Simulation summary

## rhombohedral ordered AlP0.5As0.5 (R3m, rhombohedral)
SCAN results
conduction-band effective mass: 0.33 mₑ

## Li5Cl4Br (Immm), at 7.5 GPa
PBE0@PBE results
theoretical energy band gap: 7.99 eV

## HfTi3O8 (P2/m), -1.5% biaxial strain in the (100) plane, other dimensions held
GFN1-xTB (tight binding) results
conduction-band effective mass: 1.34 mₑ

## In6SSe5, freestanding sheet, both in-plane lattice constants changed by -2.4%
PET-MAD-S 1.6 (machine-learned potential) results
total energy per atom referenced to zero strain: 9.699 meV per atom
mean normal membrane stress (tension positive): -1.981 N/m